Calculated properties

* short-circuited metal-insulator-metal stack (metal: Pt(111), insulator: wurtzite Al$_{0.67}$Sc$_{0.33}$N(0001)), 8 cation planes thick, ordered alloy with zigzag chains of the rarer cation, fcc Pt strained to fit the film, abrupt single-domain model, with 1/3 N removed and 1/3 O added for each outermost cation at its top interface, at the bottom electrode: TASK on r2SCAN+rVV10 geometries (remark: the same calculation in r2SCAN+rVV10 missed its lab check; includes any change in the interface's bonding) change in the electron barrier on polarization switching (pointing away from the electrode minus toward it) -0.43 eV
* CaF$_2$ in its bulk form (Fm-3m), etch reaction CaF2(s) + 2 Hhfac(g) → Ca(hfac)2(g) + 2 HF(g): r2SCAN+rVV10 overall reaction energy per atom removed 2.93 eV
* bare Ag(111) slab, recoil ejection of Ag from the surface, 3.86 eV of kinetic energy imparted along the outward normal to the outermost Ag, bound to the surface by 9 Ag–Ag bonds, 0.86 nm² supercell at 0 K, one MD run: r2SCAN molecular dynamics gain in potential energy (at 190.77 fs) 3.25 eV, gain in potential energy (at 244.77 fs) 3.37 eV
* fragmentation of surface-bound Al(Me-amd)Cl into AlCl and Me-amd adsorbates on the aluminum/iridium-terminated (110) face of IrAl, Me-amd: N,N'-dimethylacetamidinate: harmonic transition-state theory on RPBE//rev-vdW-DF2 log10 of the forward rate constant in s⁻¹ (200 °C) 10.2, log10 of the forward rate constant in s⁻¹ (300 °C) 10.6, log10 of the forward rate constant in s⁻¹ (400 °C) 10.9, log10 of the backward rate constant in s⁻¹ (300 °C, per site at unit coverages) 9.4
* RuAl (Pm$\bar{3}$m, #221), hafnium on an aluminum site at an antiphase domain boundary lying on (112), 1/2[11$\bar{1}$] translation, with the structure then moved off ideal parallel to the fault plane: r2SCAN meta-GGA (remark: not checked against measurements) segregation energy (on the site nearest the fault plane, negative if bound) 0.222 eV, segregation energy (on the lowest site near the fault, negative if bound) 0.099 eV
* gaseous RuF2(OH)⁻, quintet, anion of: difluoro(hydroxo)ruthenium: B2GP-PLYP-D3(BJ)//ωB97X-D3(BJ) (remark: a ground state's spin is unsure) electronic energy of the triplet relative to the quintet 0.08 eV
* a-In-Ga-O (cation ratio In:Ga = 1:5), O atom (bonded to 3 Ga; 1.92 Å from the defect) at an O vacancy (charge +2; the missing O was bonded to 3 Ga; nearest metals Ga at 1.7 Å, Ga at 2.1 Å, Ga at 2.2 Å, Ga at 2.4 Å and Ga at 3.2 Å): LAK on r2SCAN geometries (remark: such values missed their lab check; a learned potential made the glass) quadrupole coupling C_Q of ¹⁷O -2.53 MHz
* the aqueous reaction HF + GeH(SiH3)3 → GeF(SiH3)3 + H2, undissociated molecules at 1 mol/L in pure water, no explicit solvent: r2SCAN-D4/SMD//B3LYP-D4 (remark: checked against only a few measurements; the continuum hydrates HF too weakly) Gibbs energy of reaction at 25 °C -20.0 kJ/mol
* gas-phase reaction Zn(dmap)2 + H2O → Zn(OH)(dmap) + Hdmap, dmap: 1-dimethylamino-2-propoxo: r2SCAN-D4//PBE0-D3(BJ) (remark: not checked against measurements; the saddle lies below the separated products; the reactants first form a complex; the barrier from the reactants' complex may be much higher) activation enthalpy at 298 K (one step, from separated reactants) -36.9 kJ/mol
* 3-hexyne adsorbed on bare TiN(100), undissociated, 0.86 molecules/nm²: r2SCAN+rVV10 (remark: a bond of the surface opens) shortest bond from adsorbate C to surface Ti 2.05 Å, largest change in C-C bond length on adsorption 0.102 Å
* amorphous HfO$_2$ with 6.7 OH/nm², reaction OH* + PhPO3H2 → C6H6O3P* + H2O (with further changes of bonds; PhPO3H2 = phenylphosphonic acid), cell footprint 1.19 nm²: ωB97M-V//r2SCAN+rVV10 (remark: not checked against measurements; one patch of a glass that a learned potential made; other bonds change too) reaction energy (from the separated reactants to the separated products) -2.34 eV
* free-standing α-Al$_2$O$_3$(11$\bar{2}$0) slab (corundum, R$\bar{3}$c) with 8 cation layers, 4.8 x 4.8 x 13.0 Å reference cell for hkl, uncovered surfaces: one-shot HSE06 on r2SCAN+rVV10 orbitals and geometries (remark: not checked against measurements; the k-mesh can miss a band edge) ionisation energy (mean of both faces) 8.11 eV, electron affinity (mean of both faces) 3.03 eV, calculated band gap (counting any surface states) 5.09 eV
* Ta(110) under 1.5% of biaxial tension: r2SCAN+rVV10 d-band centre of top-layer Ta relative to the Fermi level 1.22 eV
* underdense amorphous InGaZnO$_4$ of density 5.53 g/cm³, 24 Ga atoms, no defects, quench #1: r2SCAN with semicore states (remark: such values missed their lab check; a learned potential made the glass) mean size of the quadrupole coupling C_Q of ⁷¹Ga (over all) 16.8 MHz, mean size of the quadrupole coupling C_Q of ⁷¹Ga (over the 20 bonded to 4 O) 16.5 MHz, mean size of the quadrupole coupling C_Q of ⁷¹Ga (over the 4 bonded to 5 O) 18.4 MHz
* methyl-functionalized amorphous SiO$_2$ (model of SiOCH) with 2.8 Si-CH$_3$/nm² and 1.4 OH/nm², reaction [C4H10O3P]* + Ru(chd)(CO)3 → [C4H10O3P]Ru(chd)(CO)2* + CO (Ru(chd)(CO)3 = tricarbonyl(1,3-cyclohexadiene)ruthenium) at a full inhibitor layer of butylphosphonic acid (bound by BuPO3H2 + OH* → PC4H10O3* + H2O; 0.7 per nm²), at a gas pressure of 10 Pa, in a 1.45 nm² simulation cell: transition-state theory on ωB97M-V//r2SCAN+rVV10 (remark: not checked against measurements; an unconfirmed saddle; one patch of a glass that a learned potential made; the slab may have a lower form; with estimated vibrations) log10 of the net rate per site in s⁻¹, ignoring competing reactions (150 °C) -23.9, log10 of the net rate per site in s⁻¹, ignoring competing reactions (250 °C) -19.8, log10 of the net rate per site in s⁻¹, ignoring competing reactions (350 °C) -17.1
* the reaction MoO2Cl2* → MoOCl2* + O* on Si-terminated Mo5Si3(110): rev-vdW-DF2 (remark: this method missed its lab check; the saddle has no imaginary mode on a rigid slab; the barrier may be too low, as DFT didn't follow the whole path; it probably has a faster way to split) activation barrier from the adsorbed reactant 0.25 eV, energy of the transition state relative to the gas-phase reactant -2.41 eV
* initially bare Ge(100), with buckled dimers (p(2×2)), after adsorbing 1.6 Cl per nm², 1.28 nm² cell: r2SCAN+rVV10 mean Bader charge (added Cl bonded to 1 Ge) -0.56 e, mean Cl-Ge bond length (added Cl bonded to 1 Ge) 2.180 Å
* Se_W point defect in 1L Janus WSSe (2H), free-standing: HSE06 hybrid DFT (remark: such values missed their lab check) transition level above valence band (+1/0) 0.29 eV, transition level below conduction band (+1/0) 1.95 eV, transition level relative to the vacuum level (+1/0) -5.53 eV, transition level above valence band (0/-1) 1.44 eV, transition level below conduction band (0/-1) 0.80 eV, transition level relative to the vacuum level (0/-1) -4.38 eV
* Sc-Nb co-doped m-ZrO$_2$ (P21/c), 12.5 cat% Sc and 12.5 cat% Nb, zero external stress, random alloy modelled by one Zr$_{24}$Sc$_4$Nb$_4$O$_{64}$ SQS: r2SCAN meta-GGA (remark: not checked against measurements) calculated band gap (counting any defect levels) 3.30 eV
* intermediate of the gas-phase ligand exchange Ir(MeCp)(cod) + AlH3 → IrH(cod) + AlH2(MeCp), singlet, with both the old and the new bonds; cod: 1,5-cyclooctadiene: ωB97M-V//ωB97X-D3(BJ) (remark: not checked against measurements) enthalpy at 298 K relative to the separated reactants -66.8 kJ/mol
* the gas-phase reaction TiCl3 → TiCl2 + Cl: PBE0-D3(BJ) bond dissociation enthalpy at 298 K 433.9 kJ/mol, reaction entropy at 298 K and 1 bar 133 J/(mol K)
* otherwise hydrogen-covered 4H-SiC(11$\bar{2}$0), reaction H(g) + SiH3* → SiH2* + H2(g) (abstraction by a radical) at a surface Si atom, neighbouring C site occupied by H, cell area 1.07 nm²: HSE06-D3(BJ)//r2SCAN+rVV10 (remark: not checked against measurements) reaction energy (from the separated reactants to the separated products) -0.78 eV
* surface step AlH(CH$_3$)$_2$* + ScCl$_3$* → AlH(CH$_3$)$_2$Cl* + ScCl$_2$* on the Al/Sc-terminated (111) face of Al$_3$Sc: r2SCAN+rVV10//rev-vdW-DF2 (remark: the same calculation in rev-vdW-DF2 missed its lab check; the saddle has no imaginary mode on a rigid slab) activation barrier from the separately adsorbed reactants 1.35 eV
* Fe⁺ + CO + 2e⁻ product channel in the electron ionization of gas-phase Fe(CO): CCSD(T)//ωB97X-D3(BJ) (remark: not checked against measurements; a large triples correction; a ground state's spin is unsure; the neutral has a lower form) thermochemical threshold energy at 0 K 7.96 eV